1. GeSiO4 [Cmmm], under uniaxial strain of +2% in the [100] direction: revPBE+D3(BJ) strain-induced change in total energy 4.988 meV/atom, uniaxial stress σ (positive in tension) 8.942 GPa
2. CdGe2I6 [P-3m1], +3% equibiaxial strain in (0001): rev-vdW-DF2 strain-induced change in total energy 8.537 meV/atom, mean in-plane normal stress in the tension-positive convention 1.230 GPa